* Al4C2SSe in I-4: DFT (PBEsol) θ_D from elastic constants 586.9 K
* Nb2Al in I4/mmm: DFT (PBEsol) θ_D from elastic constants 370.2 K
* Cs2YScTe4 in P-3m1: r2SCAN meta-GGA θ_D from elastic constants 185.2 K
* Na2LaInSe4 in P2/m, using the Na2LaBiSe4 cell parameters: DFT (PBEsol) θ_D from elastic constants 215.7 K
* Y3Ni4Ge4 in Immm: DFT (PBEsol) θ_D from elastic constants 424.9 K
* Hf3Zr2In3 in Immm, using the Hf3Ti2In3 cell parameters: DFT (PBEsol) θ_D from elastic constants 270.2 K
* Mg2VTaN4 in P2/m: SevenNet-0 (machine-learned potential) θ_D from elastic constants 474.2 K
* Ag3NbS3Se in R3m: r2SCAN meta-GGA θ_D from elastic constants 176.5 K
* Zr2Ga3 in Cmcm: DFT (PBEsol) θ_D from elastic constants 388.0 K
* Mg2GeS4 in P-3m1: r2SCAN meta-GGA θ_D from elastic constants 385.2 K
* WAs in Cmcm: r2SCAN meta-GGA θ_D from elastic constants 341.4 K
* Ag2CdS2 in P21/c: r2SCAN meta-GGA θ_D from elastic constants 144.2 K
* Sr2ZrSnO6 in C2/m, using the Sr2ZrTiO6 cell parameters: r2SCAN meta-GGA θ_D from elastic constants 497.9 K
* In2AlNAs2 in Imm2: PET-OMat-S (machine-learned potential) θ_D from elastic constants 191.3 K
* In2Ga2Al2AsN5 in C2: PET-MAD-S 1.6 (machine-learned potential) θ_D from elastic constants 498.6 K
* BaSrPb in P4/nmm: HISS θ_D from elastic constants 147.4 K
* SrZrTeO6 in P312: DFT (PBEsol) θ_D from elastic constants 391.8 K
* LiSnNO in Pmmn: DFT (PBEsol) θ_D from elastic constants 526.9 K
* Ta2CrZn in P4/mmm: HSE06 hybrid DFT θ_D from elastic constants 353.4 K
* C4H14Br2CoN2O6 in P21/c: r2SCAN meta-GGA θ_D from elastic constants 266.3 K
* ordered In0.25Al0.75P0.75As0.25 in P3m1: HSE06 hybrid DFT θ_D from elastic constants 424.4 K
* Cu8AgAu in P2/m: r2SCAN meta-GGA θ_D from elastic constants 300.4 K
* LaYSbP in R3m: DFT (PBEsol) θ_D from elastic constants 288.1 K
* ZrTi2S in Cmcm: HSE06 hybrid DFT θ_D from elastic constants 535.0 K